DFT results

Crystal & Symmetry & System & Method & Remark & Result \\
\hline
V_O + S near the interface of a-Al$_{2}$O$_{3}$ on a-InGaZnO$_{4}$ & - & 0.7 Å from interface 2 on the amorphous InGaZnO$_{4}$ side & DFT (r2SCAN) & one site in one model; a lower structure may be missing; not checked against measurements & binding energy (positive if bound) relative to a free S atom (Fermi level at the CBM of amorphous InGaZnO4) 3.87 eV \\
amorphous SiO$_{2}$ surface at a coverage of 4.1 OH per nm² & - & C atom (in C3H8HfN; bonded to 3 H and C) of the adsorbed product of the step O-H* + (O)2Hf(NEtMe)2* → (O)3Hf(NEtMe)* + HNEtMe (earlier: Hf(NEtMe)4 binds at O-H and loses NEtMe as HNEtMe, then the grafted group loses NEtMe as HNEtMe to another O-H), θ = 0.69 nm⁻² & r2SCAN on r2SCAN+rVV10 geometries & one small patch, and a learned potential made the glass; the surface is metastable, as it has a lower form; the product may have lower forms & Bader charge of C (ground state) 0.05 e; Bader charge of C (with the core hole, counting its charge) -1.07 e; adsorbate's gain of Bader electrons with the core hole (which overstates the charge transfer) 0.10 \\
bare Mo(110) surface & - & ordered monolayer of the phosphonic acid C12H27O3P (R-PO(OH)2 → RPO3* + H2, R = dodecyl), 4.77 × 10¹⁴ molecules/cm², 1 per cell & rev-vdW-DF2 & - & number of gauche bonds in the tails 0 per cell; mean number of bonds to the surface 3 per molecule; mean bond length from the molecule's O to the surface's Mo 2.04 Å \\
perovskite-type SrTiO$_{3}$ in which tin replaces 2 of the titanium atoms in 8 formula units & - & one quasi-random cell, stress-free, space group Cmc21, pseudocubic axes a ≤ b ≤ c & PBEsol on r2SCAN+rVV10 geometries & not checked against measurements; its symmetry isn't settled & mean Born effective charge of Ti along a 6.57 e; mean Born effective charge of Ti along b 6.61 e; mean Born effective charge of Ti along c 6.61 e; mean Born effective charge of O along a -2.84 e; mean Born effective charge of O along b -2.93 e; mean Born effective charge of O along c -2.93 e \\
orthorhombic Hf0.5Zr0.5O2 between W(001) electrodes & - & W atom (bonded to 1 O at 2.17 Å and 8 W at 2.66 to 3.34 Å; in the electrode's outer plane that the polarization points towards) in a stack & LAK ΔSCF on r2SCAN geometries & atoms' shifts narrowly missed their lab check; one small model of the interface & core-level W 4f7/2 binding energy (from the Fermi level, calibrated to one measured line) 30.70 eV; core-level W 4f binding-energy shift (relative to the mean line inside the electrode) -0.31 eV \\
aluminum (Al) & #225 & Ru_Al-H_i pair, cell with 108 lattice sites, defect–defect distance 3.34 Å, 3 bridging host atoms, H 6-fold coordinated to Al & RPBE on rescaled r2SCAN geometries & not checked against measurements; takes r2SCAN's k-mesh correction, which is too large for this functional & binding energy (positive if they attract) -0.079 eV \\
tetragonal (P42/nmc) Hf$_{0.5}$Zr$_{0.5}$O$_{2}$ with uncompensated O vacancies on 1.56% of the O sites & - & epitaxial constraint: polar phase (001), biaxial strain -2%, orientation of lowest energy for this phase, 1 SQS, Hf$_{16}$Zr$_{16}$O$_{63}$ & DFT (PBEsol) & the same calculation in r2SCAN+rVV10 missed its lab check; functionals disagree widely & mean static permittivity (at fixed strain) 62.5; static permittivity normal to the film (at fixed strain, with its fourfold axis along the film's normal) 18.7; lowest principal static permittivity (at fixed strain) 18.7; middle principal static permittivity (at fixed strain) 70.7; highest principal static permittivity (at fixed strain) 98.1 \\
Cu(acac) adsorbed on Cu(111) & - & acac: acetylacetonate & optB88-vdW//rev-vdW-DF2 & the same calculation in rev-vdW-DF2 missed its lab check & formation energy (against Cu(s), CH4(g), H2O(g) and H2(g)) 4.98 eV \\